Simulation summary

Calculations on the (010) surface of La2PtGa in P21/m (10.8 Å film) with r2SCAN meta-GGA yield an average nearest-neighbor distance of 2.852 Å, a distance between the top and bottom atomic planes of the slab of 8.770 Å and a shortest nearest-neighbor distance of 2.632 Å. With HSE06 hybrid DFT, we obtain for a (100)-oriented surface of potassium cuprate(III) in Cmcm, orthorhombic (d_slab = 4.5 Å) a specific surface energy of 0.2 J m-2. With DD-r²SCANH, we obtain for a Sb dopant on a Se site (next to 3 Cd and 1 Mg) in ordered Mg0.125Cd0.75Zn0.125Se in P-42m, tetragonal (sublattice concentration 1/16) a calculated energy of the lowest unoccupied state relative to the highest occupied state of 0.000 eV. Calculations on a P dopant on a S site (next to 1 Hf and 2 Sn) in a sheet of SnHfS4 (x_P = 6.25%) with r2SCAN meta-GGA yield a total spin moment ms of the cell of 1 μ_B and a maximum local spin moment of 0.500 μ_B. Calculations on InBPSb in P3m1 with PET-OMAD-S (machine-learned potential) yield a compression modulus of 74 GPa. With r2SCAN meta-GGA, we obtain for a Ca dopant on a Mg site (next to 1 Mg, 9 Ni, 3 Rh and 3 Y) in Ni7RhYMg3 in Cm, monoclinic (sublattice concentration 1/9) a lattice parameter a of 8.396 Å, a b-axis length of 4.848 Å, a lattice parameter c of 8.666 Å, an average distance from the dopant site to its 16 nearest neighbors of 2.991 Å and a change in average atomic volume of 1.163 %. Calculations on ZnK3RbP2 in R3m, rhombohedral with PET-MAD-S 1.6 (machine-learned potential) yield a VRH shear modulus G of 7.78 GPa, a Young's modulus E in the Hill approximation of 20.44 GPa, a largest normal-mode wavenumber at the simulation cell's Brillouin-zone center of 422.1 cm⁻¹, a ΔE_mix vs. R-3m K4ZnP2 and R-3m Rb4ZnP2 of 3.542 meV atom⁻¹, a Poisson's ratio νH in the Hill approximation of 0.314 and a longitudinal sound velocity vl (polycrystalline) of 3.592 km/s. With GGA-PBEsol, we obtain for Ga2B2As3Sb in P1, triclinic a 589 nm reflectivity of 41.15 %, a 589 nm refractive index of 4.487, an extinction coefficient at 589 nm of 0.625, a 193 nm refractive index of 1.192 and an extinction coefficient at 193 nm of 2.786.